DFT results

Task: estimate the r²SCAN+rVV10 result for Ba2LaIn2Sb4 (space group C2/m).
Answer: abs. cross section per particle volume (small sphere in water, 400–700 nm) 9.7 μm²/μm³ and abs. cross section per particle volume (small sphere in water, 700–1350 nm) 4.5 μm²/μm³

Q: What does DFT-r2SCAN give for ScGe (space group Cmcm)?
A: The abs. cross section per particle volume (small sphere in water, 400–700 nm) is 14 μm²/μm³ and the abs. cross section per particle volume (small sphere in water, 700–1350 nm) is 7.2 μm²/μm³.

Q: What does DFT-r2SCAN give for CaY2GaO (space group P4/mmm)?
A: The abs. cross section per particle volume (small sphere in water, 400–700 nm) is 20 μm²/μm³ and the abs. cross section per particle volume (small sphere in water, 700–1350 nm) is 3.4 μm²/μm³.

Q: What does DFT-r2SCAN give for TiVZn₂ (space group P4/mmm)?
A: The abs. cross section per particle volume (small sphere in water, 400–700 nm) is 15 μm²/μm³ and the abs. cross section per particle volume (small sphere in water, 700–1350 nm) is 5.2 μm²/μm³.

Q: What does DFT-r2SCAN give for Ag9Al2Sn (space group P4/mmm)?
A: The abs. cross section per particle volume (small sphere in water, 400–700 nm) is 23 μm²/μm³ and the abs. cross section per particle volume (small sphere in water, 700–1350 nm) is 1.8 μm²/μm³.

Task: estimate the r²SCAN+rVV10 result for Ca₇Bi₃O₂ (space group Cmmm).
Answer: abs. cross section per particle volume (small sphere in water, 400–700 nm) 8.4 μm²/μm³ and abs. cross section per particle volume (small sphere in water, 700–1350 nm) 7.5 μm²/μm³

Q: What does DFT-r2SCAN give for Sm₂BiO₂ (space group I4/mmm)?
A: The abs. cross section per particle volume (small sphere in water, 400–700 nm) is 23 μm²/μm³ and the abs. cross section per particle volume (small sphere in water, 700–1350 nm) is 6.7 μm²/μm³.

Q: What does DFT-r2SCAN give for Ti₄Ta₂C₅ (space group C2/m)?
A: The abs. cross section per particle volume (small sphere in water, 400–700 nm) is 14 μm²/μm³ and the abs. cross section per particle volume (small sphere in water, 700–1350 nm) is 5.7 μm²/μm³.

Task: estimate the DFT-r2SCAN result for Ti₂Ni₂Sb (space group P4/mbm).
Answer: abs. cross section per particle volume (small sphere in water, 400–700 nm) 12 μm²/μm³ and abs. cross section per particle volume (small sphere in water, 700–1350 nm) 4.0 μm²/μm³

Task: estimate the DFT-r2SCAN result for beta-PbO₂ (space group P4₂/mnm).
Answer: abs. cross section per particle volume (small sphere in water, 400–700 nm) 7.6 μm²/μm³ and abs. cross section per particle volume (small sphere in water, 700–1350 nm) 4.1 μm²/μm³

Q: What does DFT-r2SCAN give for Ba₂PdAg₃ (space group Fmmm)?
A: The abs. cross section per particle volume (small sphere in water, 400–700 nm) is 26 μm²/μm³ and the abs. cross section per particle volume (small sphere in water, 700–1350 nm) is 7.7 μm²/μm³.

Task: estimate the DFT-r2SCAN result for Zr2TiN2 (space group C2/m).
Answer: abs. cross section per particle volume (small sphere in water, 400–700 nm) 17 μm²/μm³ and abs. cross section per particle volume (small sphere in water, 700–1350 nm) 5.3 μm²/μm³